DFT results

formula & system & method & remark & result \\
\hline
thermal-mode ALD of NiSi, step 1 Ni(CH$_{2}$CHCH$_{2}$)$_{2}$, step 2 SiH$_{3}$CH$_{3}$, on the NiSi(111) growth surface with both Ni and Si in the terminating layer & doses: 10 Pa for 2 s then 100 Pa for 10 s, with 5 s purges & a mean-field microkinetic model on RPBE//rev-vdW-DF2 (worse than guessing on published processes) & this model missed its lab check; growth from the precursor alone may be false; the model has no sink for the precursor's carbon, so any that stays limits growth; unlimited, CVD-like growth from an endless supply of gas, off the film's composition, with solid C favoured; the precursor alone deposits more if its residues can form a compound & net growth per cycle (GPC) of Ni at 400 °C 1.7 atoms/nm²; net growth per cycle (GPC) of Si at 400 °C 0.87 atoms/nm² \\
thermal ABC-type ALD of NiSi$_{2}$ (A = Ni(CO)$_{4}$, B = SiH$_{4}$, C = H$_{2}$) on Si-terminated NiSi$_{2}$(111) & doses: 10 Pa for 2 s then 100 Pa for 10 s then 100 Pa for 10 s, with 5 s purges & a mean-field microkinetic model on optB88-vdW//rev-vdW-DF2 (worse than guessing on published processes) & this model missed its lab check; growth from the precursor alone may be false; the model has no sink for the precursor's carbon, so any that stays limits growth; saturation is unsure, as dense layers rebuild the surface; unlimited, CVD-like growth from an endless supply of gas, off the film's composition & net growth per cycle (GPC) of Ni at 200 °C 0.21 atoms/nm²; net growth per cycle (GPC) of Si at 200 °C 0.069 atoms/nm²; net growth per cycle (GPC) of Ni at 300 °C 2.8 atoms/nm²; net growth per cycle (GPC) of Si at 300 °C 1.1 atoms/nm²; net growth per cycle (GPC) of Ni at 400 °C 5.8 atoms/nm²; net growth per cycle (GPC) of Si at 400 °C 5.8 atoms/nm² \\
thermal ALD of Ni2Si on Ni-terminated δ-Ni2Si(100) (axes b < a < c) from Ni(Me-amd)2, then Si2H6 & doses: 10 Pa for 2 s then 100 Pa for 10 s, with 5 s purges, Me-amd: N,N'-dimethylacetamidinate & a mean-field microkinetic model on r²SCAN+rVV10//rev-vdW-DF2 (worse than guessing on published processes) & this model missed its lab check; growth from the precursor alone may be false; the precursor already loosens a ligand as it lands; the model has no sink for the precursor's carbon, so any that stays limits growth; saturation is unsure, as dense layers rebuild the surface; unlimited, CVD-like growth from an endless supply of gas, off the film's composition, with solid C favoured & net growth per cycle (GPC) of Ni at 200 °C 15000 atoms/nm²; net growth per cycle (GPC) of Si at 200 °C 14000 atoms/nm²; net growth per cycle (GPC) of Ni at 300 °C 130000 atoms/nm²; net growth per cycle (GPC) of Si at 300 °C 260000 atoms/nm²; net growth per cycle (GPC) of Ni at 400 °C 130000 atoms/nm²; net growth per cycle (GPC) of Si at 400 °C 270000 atoms/nm² \\